First-principles data

Within DFT-r2SCAN, substitutionally Ge-doped Zn$_{2}$SnO$_{4}$ (P$_{4122}$) (12.5% of Zn sites, 3.1×10²¹ cm⁻³) (periodic neutral doping, 4 O neighbour shell, cell fixed at the r2SCAN lattice of the undoped host, site symmetry 2) (remark: not checked against measurements; another form is close in energy, and other methods may prefer it) is found to have an average bond length around Ge of 2.091 Å, a shortest nearest-neighbour bond length at the germanium atom of 1.987 Å, a length of the longest bond between germanium and its nearest neighbours of 2.196 Å, a Ge displacement from the substitutional site of 0.03 Å, an average bond length of the replaced host atom before doping of 1.994 Å and a mean normal strain (ε$_{xx}$ + ε$_{yy}$ + ε$_{zz}$)/3 on freeing the cell of 0.860 %.

Within DFT-r2SCAN, anatase TiO2 (I41/amd) with Ge on 1.56% of the Ti sites (4.6×10²⁰ cm⁻³) (periodic array of neutral dopants, at the undoped r2SCAN lattice, site symmetry -42m) (remark: not checked against measurements) is found to have an average bond length around Ge of 1.894 Å, a shortest nearest-neighbour bond length at the germanium atom of 1.891 Å, a length of the longest bond between germanium and its nearest neighbours of 1.896 Å, a Ge displacement from the substitutional site of 0.00 Å and an average bond length of the replaced host atom before doping of 1.951 Å.